compound & symmetry & case & method & remark & relative energy ΔE with respect to the most favorable terrace site [eV] \\
\hline
Al & Fm-3m, #225 & atomic O_ads on the (111) face, O adsorbed at the close-packed B step (triangular microfacet), coordinated to 2 Al at its upper edge and 1 at its base, one adsorbate every 8.5 Å along the step, unreconstructed stepped (332) with 13.1 Å wide terraces & RPBE on rescaled PBEsol geometries & not checked against measurements & 0.06 \\
Ru & P6$_3$/mmc, #194 & atomic S_ads on the (0001) face, ideal (01-19) stepped surface, terraces averaging 10.5 Å between alternating A and B steps, B step close-packed with a triangular microfacet, one S every 8.1 Å along the step, fcc hollow at the step, S bound to 1 Ru on the terrace and 2 Ru at the step edge & RPBE on rescaled PBEsol geometries & not checked against measurements & -0.12 \\